Within r2SCAN+rVV10, C11H12Cl3NO3 (space group P-1) is found to have an average volume per atom of 11.0 Å³ per atom.
C15H15F3N4O2 (space group P-1) was studied in r2SCAN+rVV10 shifted to the HSE06 gap, where its long-wavelength limit of the optical refractive index n∞ equals 1.77, its ion-clamped dielectric constant equals 3.15, its 589 nm refractive index equals 1.86, its optical anisotropy Δn in the long-wavelength limit equals 0.519, its birefringence value (Δn) at λ = 589 nm equals 0.670 and its V-number equals 10.
ScZrCoGe2 (space group C2/m, monoclinic) was studied in r²SCAN, where its total magnetic moment per atom equals 0.00 μ_B/atom.
Within r²SCAN, Mo2ZnC (space group R3m) is found to have an E_form of -0.02 eV/atom.
Within r²SCAN, Y3Pt2Au (space group P4/mmm, tetragonal) is found to have a L* of 71, an a* value of 7, a CIELAB b* of 15 and a CIELAB chroma C* of 16.
Within HSE06, Li3BiMnO6 (space group C2, monoclinic) is found to have a computed VBM–CBM gap of 3.60 eV.
Within r2SCAN+U shifted to the HSE06 gap, MnPaTiO6 (space group C2/c, monoclinic) is found to have a computed offset of the absorption onset above the band gap of 0.24 eV, a direct-transition absorption onset at α = 10 × 10⁴ cm⁻¹ of 3.29 eV, a direct optical absorption coefficient α at λ = 589 nm of 0.00 per μm and a η_max of an ideal 0.5 μm thick solar cell (direct transitions only) of 8.1 %.
CaY2Si3O10 (space group P-1) was studied in r²SCAN, where its elastic constant C45 equals 9.6 GPa, its elastic constant C46 equals -9.7 GPa and its elastic constant C56 equals 1.5 GPa.
Within r²SCAN, MgPd3Al3 (space group R-3m, rhombohedral) is found to have a spectral extent of optical hyperbolicity of 0.00 eV and an absorptive part ε2 of the interband dielectric function averaged from 800 to 2500 nm of 16.
TiVCAs (space group P6_3mc, hexagonal) was studied in r²SCAN, where its Ti 3d partial density of states at the Fermi level per eV per Ti atom equals 0.29, its V 3d partial density of states at the Fermi level per eV per V atom equals 0.40, its C 2p partial density of states at the Fermi level per eV per C atom equals 0.031, its As 4s partial density of states at the Fermi level per eV per As atom equals 0.009 and its As 4p partial density of states at the Fermi level per eV per As atom equals 0.066.
Within r²SCAN, Ba2Pd2Al3 (space group C2/m, monoclinic) is found to have an EFG Vzz (Ba) of -22.1 ×10²¹ V/m², a Ba quadrupolar asymmetry parameter ηQ of 0.52, an abs(CQ) for Ba of 126 MHz, a highest pure quadrupole resonance frequency of barium of 66.0 MHz, an EFG Vzz (Pd) of 8.68 ×10²¹ V/m² and a Pd quadrupolar asymmetry parameter ηQ of 0.54.
VBO3 (space group P2_1/m, monoclinic) was studied in r2SCAN+U, where its EFG Vzz (V) equals -7.03 ×10²¹ V/m², its V quadrupolar asymmetry parameter ηQ equals 0.69, its abs(CQ) for V equals 8.84 MHz, its highest pure quadrupole resonance frequency of vanadium equals 1.80 MHz, its EFG Vzz (B) equals 2.84 ×10²¹ V/m² and its B quadrupolar asymmetry parameter ηQ equals 0.11.
Zr3Ga (space group Pm-3n, cubic) was studied in r²SCAN, where its unscreened Drude plasma energy equals 3.72 eV, its lowest plasmon frequency equals 16.17 eV, its −Re(ε)/Im(ε) at a wavelength of 633 nm equals 0.26, its αs (opaque sample) equals 34 %, its luminous transmittance of a 10 nm thick film equals 21 % and its absorptive part ε2 of the interband dielectric function averaged from 800 to 2500 nm equals 60.
Within r²SCAN, B2 TmIn is found to have a L* of 83, an a* value of 1, a CIELAB b* of -3 and a CIELAB chroma C* of 3.
Y4CuTeSe2 (space group P2/m, monoclinic) was studied in r2SCAN+rVV10, where its electron occupation of the 4d subshell per yttrium atom equals 2.2, its centre of gravity of the occupied Y 4d states with respect to the Fermi energy equals -2.73 eV, its electron occupation of the 3d subshell per copper atom equals 9.7, its centre of gravity of the occupied Cu 3d states with respect to the Fermi energy equals -3.15 eV, its electron occupation of the 5s subshell per tellurium atom equals 1.6 and its centre of gravity of the occupied Te 5s states with respect to the Fermi energy equals -12.66 eV.
Within r2SCAN+rVV10, Y4CSb2 (space group I4/mmm, tetragonal) is found to have a saturation magnetization of 0.068 T and a spin polarization of the density of states at the Fermi level of 31 %.
YMnRuGe2 (space group I-4m2, tetragonal) was studied in r²SCAN, where its saturation magnetization equals 0.39 T and its spin polarization of the density of states at the Fermi level equals 25 %.
W2MoTe4Se2 (space group P3m1) was studied in r2SCAN+rVV10, where its density equals 8.48 g/cm³.
C8H5ClN4 (space group P-1, triclinic) was studied in r2SCAN+rVV10, where its average QTAIM atomic volume of C equals 8.6 Å³, its average QTAIM atomic volume of H equals 5.8 Å³, its average QTAIM atomic volume of N equals 15.2 Å³ and its average QTAIM atomic volume of Cl equals 30.0 Å³.
Within r²SCAN, Pd6Cu2Zn (space group C2/m, monoclinic) is found to have an EFG Vzz (Cu) of -0.68 ×10²¹ V/m², a Cu quadrupolar asymmetry parameter ηQ of 0.29, an abs(CQ) for Cu of 3.59 MHz, a highest pure quadrupole resonance frequency of copper of 1.82 MHz, an EFG Vzz (Zn) of -1.96 ×10²¹ V/m² and a Zn quadrupolar asymmetry parameter ηQ of 0.59.
Within HSE06, Li3AlMo2O6(AsO4)2 (space group P-1) is found to have a computed VBM–CBM gap of 4.49 eV.
Within r2SCAN+rVV10, C4H2N4S4 (space group C2/c, monoclinic) is found to have an EFG Vzz (H) of 2.70 ×10²¹ V/m², a H quadrupolar asymmetry parameter ηQ of 0.06, an abs(CQ) for H of 0.187 MHz and a highest pure quadrupole resonance frequency of hydrogen of 0.143 MHz.
Within r²SCAN, ordered Ba1.5Ca0.5Ag (space group C2/m, monoclinic) is found to have a total magnetic moment per atom of 0.11 μ_B/atom.
Within r2SCAN shifted to the HSE06 gap, SrO2 (space group I4/mmm, tetragonal) is found to have a direct-transition absorption onset at α = 1 × 10⁴ cm⁻¹ of 5.28 eV, a computed offset of the absorption onset above the band gap of 0.60 eV, a direct-transition absorption onset at α = 10 × 10⁴ cm⁻¹ of 5.71 eV, a direct optical absorption coefficient α at λ = 589 nm of 0.00 per μm and a η_max of an ideal 0.5 μm thick solar cell (direct transitions only) of 0.0 %.